Calculated properties

Calculations on the dissociation of adsorbed cyclo[C(CH3)CH(SiI2)CHCHCH] into adsorbed methylcyclopentadienyl (MeCp) and adsorbed SiI2 on the Sc/Si-terminated (010) surface of ScSi, with lattice axes c < a < b with harmonic transition-state theory on r2SCAN+rVV10//rev-vdW-DF2 (remark: the same calculation in rev-vdW-DF2 missed its lab check on barriers; a reactant or product has no intact minimum) yield a log10 kf(200 °C) in s⁻¹ of 8.5, a log10 kf(300 °C) in s⁻¹ of 9.4 and a log10 kf(400 °C) in s⁻¹ of 9.9.

With harmonic transition-state theory on optB88-vdW//rev-vdW-DF2, we obtain for the reaction MoH2(EtCp)2* + O* → MoH2(cyclo[C(CH2CH2)CHCHCHCH])(EtCp)* + OH* on Mo(110) precovered with 9.1 O per nm² (lateral cell area: 1.75 nm²) (remark: the same calculation in rev-vdW-DF2 missed its lab check on clean surfaces' barriers; an adsorbate's ring lies on the surface, and has nearly left its metal; may be too fast, as any rise to the separated fragments isn't counted) a common logarithm of the rate constant of the forward reaction in s⁻¹ per site, at 200 °C and unit coverages of -14.8, a common logarithm of the rate constant of the forward reaction in s⁻¹ per site, at 300 °C and unit coverages of -10.3 and a common logarithm of the rate constant of the forward reaction in s⁻¹ per site, at 400 °C and unit coverages of -7.1.

Calculations on the reaction Al(N(CH3)2)2(acac)* → Al(N(CH3)2)(acac)* + N(CH3)2* on Al/Ru-terminated RuAl(110) (acac: acetylacetonate) with harmonic transition-state theory on rev-vdW-DF2 (remark: this method missed its lab check on barriers) yield a log10 kf(200 °C) in s⁻¹ of 4.3, a log10 kf(300 °C) in s⁻¹ of 5.9, a log10 kf(400 °C) in s⁻¹ of 7.0, a 300 °C reverse rate constant per site at unit coverages, log10(k/s⁻¹) of 4.8 and a log10 of the reactive sticking coefficient at 300 °C of 0.0.

Calculations on SiH2Br2(ads) → SiH2Br(ads) + Br(ads) on HfSi(210) (Si termination, b < c < a setting) with harmonic transition-state theory on r2SCAN+rVV10//rev-vdW-DF2 (remark: the same calculation in rev-vdW-DF2 missed its lab check on barriers; it probably has a faster way to split) yield a log10 kf(200 °C) in s⁻¹ of 10.5, a log10 kf(300 °C) in s⁻¹ of 10.8, a log10 kf(400 °C) in s⁻¹ of 11.0, a 300 °C reverse rate constant per site at unit coverages, log10(k/s⁻¹) of 5.9 and a log10 of the reactive sticking coefficient at 300 °C of 0.0.

Calculations on the reaction ScCp3* → ScCp2* + (Cp)* on Al/Sc-terminated Al3Sc(111) precovered with 15.3 Al per nm² (lateral cell area: 2.03 nm²) with harmonic transition-state theory on rev-vdW-DF2 (remark: this method missed its lab check on clean surfaces' barriers; the surface itself rearranges; the layer rearranges into a higher form than its reference, and a lower one may exist; only an estimate, as no saddle converged; may be too fast, as any rise to the separated fragments isn't counted) yield a log10 kf(200 °C) in s⁻¹ of 6.3, a log10 kf(300 °C) in s⁻¹ of 7.3, a log10 kf(400 °C) in s⁻¹ of 8.0 and a log10 of the reactive sticking coefficient at 300 °C of -0.6.

Calculations on CH2C(O)CHCO* → CHC(O)CHCO* + H* on Rh(100) with harmonic transition-state theory on RPBE//rev-vdW-DF2 yield a log10 kf(200 °C) in s⁻¹ of 4.8, a log10 kf(300 °C) in s⁻¹ of 6.3, a log10 kf(400 °C) in s⁻¹ of 7.3 and a 300 °C reverse rate constant per site at unit coverages, log10(k/s⁻¹) of 7.7.

Calculations on CH3CH2I* → C2H5* + I* on Ru(0001) with 3.1 nm⁻² of preadsorbed N,N'-dimethylacetamidinate (1.59 nm² cell, Me-amd: N,N'-dimethylacetamidinate) with harmonic transition-state theory on RPBE//rev-vdW-DF2 (remark: the reactant is unbound in this method, so this means little) yield a log10 kf(200 °C) in s⁻¹ of 8.2, a log10 kf(300 °C) in s⁻¹ of 9.0 and a log10 kf(400 °C) in s⁻¹ of 9.5.

With harmonic transition-state theory on RPBE//rev-vdW-DF2, we obtain for the surface reaction HF(a) → F(a) + H(a) over Si-terminated Mo3Si(110) precovered by F at 8.9 per nm² (lateral cell area: 1.35 nm²) (remark: the surface itself rearranges) a log10 kf(200 °C) in s⁻¹ of 4.2, a log10 kf(300 °C) in s⁻¹ of 5.8, a log10 kf(400 °C) in s⁻¹ of 6.9 and a 300 °C reverse rate constant per site at unit coverages, log10(k/s⁻¹) of 1.8.

Calculations on the reaction AlH(CH3)2* → Al(CH3)2* + H* on Al/Co-terminated CoAl(110) precovered with 6.6 Cl per nm² (0.91 nm² cell) with harmonic transition-state theory on RPBE//rev-vdW-DF2 yield a log10 kf(200 °C) in s⁻¹ of 10.7, a log10 kf(300 °C) in s⁻¹ of 11.1, a log10 kf(400 °C) in s⁻¹ of 11.3, a 300 °C reverse rate constant per site at unit coverages, log10(k/s⁻¹) of 5.1 and a log10 of the unblocked reaction probability per gas-surface encounter at 300 °C (no blocking by the layer) of -0.3.

Calculations on the reaction SiH2Cl2* → SiH2Cl* + Cl* on Co/Si-terminated CoSi(100) precovered with 1.9 (EtCp) per nm² (1.56 nm² cell) with harmonic transition-state theory on RPBE//rev-vdW-DF2 (remark: it may split as it lands; the barrier may be too high, as the path starts above the reactants' lowest state) yield a log10 kf(200 °C) in s⁻¹ of 8.0, a log10 kf(300 °C) in s⁻¹ of 8.8 and a log10 kf(400 °C) in s⁻¹ of 9.4.

Calculations on the surface reaction CH3CH(CH3)OH_ads → CH3CH(CH2)OH_ads + H_ads on Ir(111) with 7.8 × 10¹⁴ cm⁻² of preadsorbed Cl (lateral cell area: 1.03 nm²) with harmonic transition-state theory on r2SCAN+rVV10//rev-vdW-DF2 (remark: the same calculation in rev-vdW-DF2 missed its lab check on clean surfaces' barriers; the layer rearranges into a higher form than its reference, and a lower one may exist; the search may have missed a lower arrangement of the layer; may be too fast, as any rise to the separated fragments isn't counted) yield a log10 kf(200 °C) in s⁻¹ of 2.3, a log10 kf(300 °C) in s⁻¹ of 4.0, a log10 kf(400 °C) in s⁻¹ of 5.2 and a log10 of the unblocked reaction probability per gas-surface encounter at 300 °C (no blocking by the layer) of -7.9.

Calculations on dissociative loss of Br from Al(N(CH3)2)2Br* to Al(N(CH3)2)2* + Br* on Al-terminated ZrAl3(110) of D0₂₃ type with harmonic transition-state theory on r2SCAN+rVV10//rev-vdW-DF2 (remark: the same calculation in rev-vdW-DF2 missed its lab check on barriers) yield a log10 kf(200 °C) in s⁻¹ of 10.3, a log10 kf(300 °C) in s⁻¹ of 10.7, a log10 kf(400 °C) in s⁻¹ of 11.1, a 300 °C reverse rate constant per site at unit coverages, log10(k/s⁻¹) of 10.2 and a log10 of the reactive sticking coefficient at 300 °C of 0.0.

Calculations on the reaction Si2Cl6* → SiCl2SiCl3* + Cl* on Si-terminated tetragonal MoSi2(112) precovered with 4.8 Br per nm² (1.24 nm² cell) with harmonic transition-state theory on RPBE//rev-vdW-DF2 (remark: the surface itself rearranges; the layer rearranges into a higher form than its reference, and a lower one may exist; the saddle is mainly another motion than the bond's breaking; may be too fast, as any rise to the separated fragments isn't counted; the reactant is unbound in this method, so this means little) yield a log10 kf(200 °C) in s⁻¹ of -23.6, a log10 kf(300 °C) in s⁻¹ of -17.4 and a log10 kf(400 °C) in s⁻¹ of -13.1.

With harmonic transition-state theory on rev-vdW-DF2, we obtain for the reaction dmap* → CH3N(CH3)CH2C(CH3)O* + H* on Al/Ni-terminated NiAl(110) precovered with 6.4 O per nm² (0.94 nm² cell, dmap: 1-dimethylamino-2-propoxide) (remark: this method missed its lab check on clean surfaces' barriers; the barrier may be too high, as the path starts above the reactants' lowest state; the surface itself rearranges; the search may have missed a lower arrangement of the layer) a log10 kf(200 °C) in s⁻¹ of 0.4, a log10 kf(300 °C) in s⁻¹ of 2.8 and a log10 kf(400 °C) in s⁻¹ of 4.6.

With harmonic transition-state theory on RPBE//rev-vdW-DF2, we obtain for the reaction Ni(cyclo[CCHCHCHCH])(NO)* → Ni(NO)* + cyclo[CCHCHCHCH]* on Ni/Si-terminated NiSi(010) (axes b < a < c) (remark: an adsorbate's ring lies on the surface, and has nearly left its metal) a log10 kf(200 °C) in s⁻¹ of 11.8, a log10 kf(300 °C) in s⁻¹ of 12.0 and a log10 kf(400 °C) in s⁻¹ of 12.0.

Calculations on the reaction Al(iPr-amd)(C2H5)* → Al(C2H5)* + iPr-amd* on Al/Cu-terminated η2-CuAl(001) (axes b < c < a) (iPr-amd: N,N'-diisopropylacetamidinate) with harmonic transition-state theory on RPBE//rev-vdW-DF2 (remark: a much lower path may exist) yield a log10 kf(200 °C) in s⁻¹ of 4.8, a log10 kf(300 °C) in s⁻¹ of 6.6, a log10 kf(400 °C) in s⁻¹ of 7.8 and a 300 °C reverse rate constant per site at unit coverages, log10(k/s⁻¹) of 1.3.

Calculations on SiH2Cl2* dissociation into SiH2Cl* and Cl* on Si-terminated NiSi2(111) with 15.6 preadsorbed Ni atoms per nm² (lateral cell area: 1.15 nm²) with harmonic transition-state theory on r2SCAN+rVV10//rev-vdW-DF2 (remark: the same calculation in rev-vdW-DF2 missed its lab check on clean surfaces' barriers; an adsorbed state may be short-lived; it may split as it lands) yield a log10 kf(200 °C) in s⁻¹ of 10.7, a log10 kf(300 °C) in s⁻¹ of 11.0 and a log10 kf(400 °C) in s⁻¹ of 11.2.

With harmonic transition-state theory on r2SCAN+rVV10//rev-vdW-DF2, we obtain for the reaction CH2N* → CH2* + N* on Pt(111) (remark: the same calculation in rev-vdW-DF2 missed its lab check on barriers) a log10 kf(200 °C) in s⁻¹ of -6.6, a log10 kf(300 °C) in s⁻¹ of -3.1, a log10 kf(400 °C) in s⁻¹ of -0.6 and a 300 °C reverse rate constant per site at unit coverages, log10(k/s⁻¹) of -1.5.

Calculations on the reaction Co(iPr-amd)2* + H* → Co(iPr-amd)* + HiPr-amd* on Si-terminated CoSi2(111) (HiPr-amd: N,N'-diisopropylacetamidine, iPr-amd: N,N'-diisopropylacetamidinate) with harmonic transition-state theory on rev-vdW-DF2 (remark: this method missed its lab check on barriers; the saddle is only one stage's, and another may be higher; DFT didn't follow the whole path) yield a common logarithm of the rate constant of the forward reaction in s⁻¹ per site, at 200 °C and unit coverages of 0.6, a common logarithm of the rate constant of the forward reaction in s⁻¹ per site, at 300 °C and unit coverages of 2.4 and a common logarithm of the rate constant of the forward reaction in s⁻¹ per site, at 400 °C and unit coverages of 3.8.

With harmonic transition-state theory on rev-vdW-DF2, we obtain for the reaction TaH2Cp2* → TaHCp2* + H* on N-terminated ε-TaN(10-11) (remark: this method missed its lab check on barriers; an adsorbate's ring lies on the surface, and has nearly left its metal) a log10 kf(200 °C) in s⁻¹ of 11.6, a log10 kf(300 °C) in s⁻¹ of 11.9, a log10 kf(400 °C) in s⁻¹ of 12.2 and a 300 °C reverse rate constant per site at unit coverages, log10(k/s⁻¹) of 5.6.

Calculations on the decomposition of RhCl2* to RhCl* + Cl* over Al/Rh-terminated RhAl(110) in the presence of coadsorbed CH (7.9 nm⁻²) (lateral cell area: 1.01 nm²) with harmonic transition-state theory on r2SCAN+rVV10//rev-vdW-DF2 (remark: the same calculation in rev-vdW-DF2 missed its lab check on clean surfaces' barriers; the surface itself rearranges; the barrier may be too high, as the path starts above the reactants' lowest state; the saddle has no imaginary mode on a rigid slab; the layer rearranges into a higher form than its reference, and a lower one may exist; the search may have missed a lower arrangement of the layer; the barrier may be too low, as DFT didn't follow the whole path) yield a log10 kf(200 °C) in s⁻¹ of -5.7, a log10 kf(300 °C) in s⁻¹ of -2.5, a log10 kf(400 °C) in s⁻¹ of -0.2 and a 300 °C reverse rate constant per site at unit coverages, log10(k/s⁻¹) of 1.2.

Calculations on the reaction TiCpCl3* → TiCpCl2* + Cl* on Si-terminated C54-TiSi2(111) precovered with 5.1 I per nm² (lateral cell area: 1.36 nm²) with harmonic transition-state theory on r2SCAN+rVV10//rev-vdW-DF2 (remark: the same calculation in rev-vdW-DF2 missed its lab check on clean surfaces' barriers; may be too fast, as any rise to the separated fragments isn't counted) yield a log10 kf(200 °C) in s⁻¹ of 5.8, a log10 kf(300 °C) in s⁻¹ of 6.8 and a log10 kf(400 °C) in s⁻¹ of 7.6.

With harmonic transition-state theory on r2SCAN+rVV10//rev-vdW-DF2, we obtain for the reaction Mo((CH3)3CN)2(HN(CH3)2)(NH)* → Mo((CH3)3CN)2(NH)* + HN(CH3)2* on Mo/N-terminated β-Mo2N(001) (remark: the same calculation in rev-vdW-DF2 missed its lab check on barriers) a log10 kf(200 °C) in s⁻¹ of 9.3, a log10 kf(300 °C) in s⁻¹ of 10.0 and a log10 kf(400 °C) in s⁻¹ of 10.4.

Calculations on the reaction Al(Me-amd)* → Al* + Me-amd* on Co(0001) (Me-amd: N,N'-dimethylacetamidinate) with harmonic transition-state theory on RPBE//rev-vdW-DF2 yield a log10 kf(200 °C) in s⁻¹ of -10.0, a log10 kf(300 °C) in s⁻¹ of -6.4, a log10 kf(400 °C) in s⁻¹ of -3.9 and a 300 °C reverse rate constant per site at unit coverages, log10(k/s⁻¹) of 11.0.

Calculations on the reaction Al(dmap)I* → Al(dmap)* + I* on Al-terminated Ni2Al3(10-11) (dmap: 1-dimethylamino-2-propoxide) with harmonic transition-state theory on rev-vdW-DF2 (remark: this method missed its lab check on barriers) yield a log10 kf(200 °C) in s⁻¹ of 9.9, a log10 kf(300 °C) in s⁻¹ of 10.4, a log10 kf(400 °C) in s⁻¹ of 10.7 and a 300 °C reverse rate constant per site at unit coverages, log10(k/s⁻¹) of 9.3.